Sn-doped InP (F-43m, 3.1×10²⁰ cm⁻³, 1.56% of In sites substituted), periodic doping, neutral charge state, lattice vectors held at pristine r2SCAN+rVV10 values, SOC off by LAK on r2SCAN geometries (remark: not checked against measurements) -> rigid-band Fermi level above the CBM of the pristine host at the same electron density 0.729 eV, Fermi-level DOS of the undoped crystal in the rigid-band approximation (RBA) at the same electron density n 2.4e+21 per eV per cm³